DFT results

We ran PBEsol+DMFT on Rh5Mo in Cmmm, orthorhombic and found that its largest persistent d-electron local moment in the paramagnet is 0.078 μB, its largest instantaneous d-electron local moment is 1.777 μB and its QP mass enhancement is 1.177.
When PtRuLaSi2 in P4/nmm, tetragonal is calculated with PBEsol+DMFT, the largest persistent d-electron local moment in the paramagnet is 0.048 μB, the largest instantaneous d-electron local moment is 1.435 μB and the QP mass enhancement is 1.036.
We ran PBEsol+DMFT on V2ZnSe4 in C2/m, monoclinic (biaxially strained by +1.5% in the (001) plane, cell otherwise fixed) and found that its largest persistent d-electron local moment in the paramagnet is 1.088 μB, its largest instantaneous d-electron local moment is 2.104 μB and its QP mass enhancement is 2.260.
When MnPt9Au2 in P4/mmm (+1.5% biaxial strain in the (100) plane) is calculated with PBEsol+DMFT, the largest persistent d-electron local moment in the paramagnet is 4.027 μB and the largest instantaneous d-electron local moment is 4.127 μB.
We ran PBEsol+DMFT on Ni3CrSe2S2 in Cmm2, orthorhombic and found that its largest persistent d-electron local moment in the paramagnet is 0.203 μB, its largest instantaneous d-electron local moment is 1.958 μB and its QP mass enhancement is 1.476.
When Ni8Pt2Co in C2/m, monoclinic (-0.5% (010) biaxial strain) is calculated with PBEsol+DMFT, the largest persistent d-electron local moment in the paramagnet is 1.453 μB, the largest instantaneous d-electron local moment is 1.820 μB and the QP mass enhancement is 2.541.
We ran PBEsol+DMFT on Al3CuRu in I4mm, tetragonal and found that its largest persistent d-electron local moment in the paramagnet is 0.080 μB, its largest instantaneous d-electron local moment is 1.368 μB and its QP mass enhancement is 1.040.
When AlTi2BaO6 in Cm, monoclinic is calculated with PBEsol+DMFT, the largest persistent d-electron local moment in the paramagnet is 0.985 μB and the largest instantaneous d-electron local moment is 1.384 μB.
We ran PBEsol+DMFT on Mn4CuTe8 in F-43m and found that its largest persistent d-electron local moment in the paramagnet is 3.466 μB and its largest instantaneous d-electron local moment is 3.639 μB.
When Na2MnSnSe4 in I-4 (-2.4% uniaxial strain along [001]) is calculated with PBEsol+DMFT, the largest persistent d-electron local moment in the paramagnet is 4.738 μB and the largest instantaneous d-electron local moment is 4.766 μB.
We ran PBEsol+DMFT on Co3AgCu4 in Cm and found that its largest persistent d-electron local moment in the paramagnet is 1.196 μB, its largest instantaneous d-electron local moment is 1.702 μB and its QP mass enhancement is 2.978.
When FeAu5Ag2 in I4/mmm is calculated with PBEsol+DMFT, the largest persistent d-electron local moment in the paramagnet is 2.753 μB and the largest instantaneous d-electron local moment is 2.843 μB.
When Ni3Zn2Co2 in R3m, rhombohedral is calculated with PBEsol+DMFT, the largest persistent d-electron local moment in the paramagnet is 1.087 μB, the largest instantaneous d-electron local moment is 1.711 μB and the QP mass enhancement is 2.330.
When Mn3P in I-4 is calculated with PBEsol+DMFT, the largest persistent d-electron local moment in the paramagnet is 0.743 μB, the largest instantaneous d-electron local moment is 2.158 μB and the QP mass enhancement is 1.802.
When CuCa2F8 in C2/m, monoclinic is calculated with PBEsol+DMFT, the largest persistent d-electron local moment in the paramagnet is 0.841 μB, the largest instantaneous d-electron local moment is 1.272 μB and the QP mass enhancement is 3.229.
We ran PBEsol+DMFT on Ni3O2 in Cmcm, orthorhombic and found that its largest persistent d-electron local moment in the paramagnet is 1.379 μB and its largest instantaneous d-electron local moment is 1.562 μB.
When PdNi2Sn in P4/mmm is calculated with PBEsol+DMFT, the largest persistent d-electron local moment in the paramagnet is 0.117 μB, the largest instantaneous d-electron local moment is 0.984 μB and the QP mass enhancement is 1.614.
We ran PBEsol+DMFT on MoCrPAs3 in Cm, monoclinic (at the lattice parameters of WMoPAs3) and found that its largest persistent d-electron local moment in the paramagnet is 0.742 μB, its largest instantaneous d-electron local moment is 2.123 μB and its QP mass enhancement is 1.508.
We ran PBEsol+DMFT on Zn3NiLa2 in Pmm2, orthorhombic and found that its largest persistent d-electron local moment in the paramagnet is 0.056 μB, its largest instantaneous d-electron local moment is 0.991 μB and its QP mass enhancement is 1.055.
When Cu6Ni5Mn in Immm, orthorhombic is calculated with PBEsol+DMFT, the largest persistent d-electron local moment in the paramagnet is 3.544 μB and the largest instantaneous d-electron local moment is 3.689 μB.
We ran PBEsol+DMFT on FeRuBa2O6 in Fm-3m, cubic (+1.5% [111] uniaxial strain) and found that its largest persistent d-electron local moment in the paramagnet is 4.636 μB and its largest instantaneous d-electron local moment is 4.672 μB.
We ran PBEsol+DMFT on NiPd3PtFe5 in P4mm, tetragonal (-1.5% (100) biaxial strain) and found that its largest persistent d-electron local moment in the paramagnet is 2.654 μB and its largest instantaneous d-electron local moment is 2.838 μB.
We ran PBEsol+DMFT on IrRuO4 in Cmmm, orthorhombic (+2% [010] uniaxial strain) and found that its largest persistent d-electron local moment in the paramagnet is 0.405 μB, its largest instantaneous d-electron local moment is 1.525 μB and its QP mass enhancement is 1.296.
We ran PBEsol+DMFT on CdV4O10 in Amm2, orthorhombic and found that its largest persistent d-electron local moment in the paramagnet is 1.020 μB and its largest instantaneous d-electron local moment is 1.621 μB.
We ran PBEsol+DMFT on manganese ditelluride (MnTe2) in R-3m, rhombohedral (-0.8% (0001) biaxial strain) and found that its largest persistent d-electron local moment in the paramagnet is 3.038 μB and its largest instantaneous d-electron local moment is 3.285 μB.
When BiCrSe2 in R-3m, rhombohedral is calculated with PBEsol+DMFT, the largest persistent d-electron local moment in the paramagnet is 3.198 μB and the largest instantaneous d-electron local moment is 3.417 μB.
When Mn2Ag2NiO6 in R3, rhombohedral is calculated with PBEsol+DMFT, the largest persistent d-electron local moment in the paramagnet is 2.950 μB and the largest instantaneous d-electron local moment is 3.131 μB.
We ran PBEsol+DMFT on MnCuRbTe2 in I-4m2, tetragonal and found that its largest persistent d-electron local moment in the paramagnet is 4.764 μB and its largest instantaneous d-electron local moment is 4.789 μB.
When Al2InVBa2S8 in P-42m, tetragonal (at the lattice parameters of Sr2VInAl2S8) is calculated with PBEsol+DMFT, the largest persistent d-electron local moment in the paramagnet is 2.023 μB and the largest instantaneous d-electron local moment is 2.306 μB.
We ran PBEsol+DMFT on AgMo in Pmma, orthorhombic and found that its largest persistent d-electron local moment in the paramagnet is 0.178 μB, its largest instantaneous d-electron local moment is 1.807 μB and its QP mass enhancement is 1.155.
When Ni5Pt2Co in I4/mmm, tetragonal (-0.75% [001] uniaxial strain) is calculated with PBEsol+DMFT, the largest persistent d-electron local moment in the paramagnet is 1.588 μB and the largest instantaneous d-electron local moment is 1.860 μB.
When iron palladium (FePd) in R-3m, rhombohedral is calculated with PBEsol+DMFT, the largest persistent d-electron local moment in the paramagnet is 2.662 μB and the largest instantaneous d-electron local moment is 2.837 μB.